ordered MoS0.5Se1.5 (space group C2/m); r2SCAN+rVV10; average distance from the Mo site to its 6 nearest neighbors: 2.514 angstrom